monoclinic Cs$_{4}$HBr$_{2}$F (P2/m) | r2SCAN+rVV10 | volume per atom 37 Å^3/atom
cubic CaPtBi (F-43m) | r2SCAN+rVV10 | computed band gap including spin-orbit coupling 0.00 eV
monoclinic Sc$_{2}$Ti$_{2}$C$_{3}$ (C2/m) | r²SCAN | modulus of the titanium nuclear quadrupole coupling e²Qq/h 30.3 MHz | highest Ti NQR frequency 6.49 MHz
aragonite-type EuCO$_{3}$ | r²SCAN | elastic constant C$_{44}$ 35.8 GPa | elastic constant C$_{55}$ 35.2 GPa | elastic constant C$_{66}$ 27.0 GPa
cubic K$_{2}$HfBr$_{6}$ (Fm-3m) | r2SCAN+rVV10 | energy above hull (E$_{hull}$) 17 meV atom⁻¹ | cohesive energy 3.75 eV atom⁻¹ | density ρ 4.25 g/cm³ | formation energy with SOC -1.806 eV atom⁻¹
rhombohedral Sc$_{3}$HfZr$_{4}$N$_{8}$ (R-3m) | r²SCAN | K$_{0}$ 246 GPa
tetragonal NaNd(SeO$_{4}$)$_{2}$ (I-4m2) | r²SCAN (remark: 4f levels left out) | computed E$_{g}$ (direct) 4.47 eV
RbNa2Np3S8 (Cm) | r2SCAN+rVV10 | electron effective mass m* 3.90 m_0
monoclinic Sc$_{2}$ON (C2/c) | r²SCAN | interband imaginary permittivity ε″ at 0.5 eV 18 | interband imaginary permittivity ε″ at 0.75 eV 14 | interband imaginary permittivity ε″ at 1 eV 4.5 | interband imaginary permittivity ε″ at 1.25 eV 2.0 | interband imaginary permittivity ε″ at 1.5 eV 1.2 | interband imaginary permittivity ε″ at 2 eV 0.74
hexagonal Ni$_{5}$Zn (P-62m) | r²SCAN | total magnetic moment per atom 0.4 Bohr magnetons per atom
orthorhombic YPdSi (Pmmn) | r²SCAN | interband imaginary permittivity ε″ at 3 eV 12 | interband imaginary permittivity ε″ at 5 eV 9.3
PdNb4S8 (P63/mmc) | r²SCAN | ρλ figure of merit along the worst transport axis 28.8 ×10⁻¹⁶ Ω m²